Computed values

subsurface interstitial P under the Ni-terminated δ-Ni2Si(100) surface, axes b < a < c, 1.9 P atoms/nm², most stable site up to 2.15 Å deep
functional: rev-vdW-DF2
remark: a host atom moved far off its site
P local vibrational mode (LVM) frequency, lowest of three, host frozen: 256 cm⁻¹
middle of the three vibrational frequencies of P (host atoms fixed): 332 cm⁻¹
P vibrational frequency (highest of three modes, frozen lattice): 338 cm⁻¹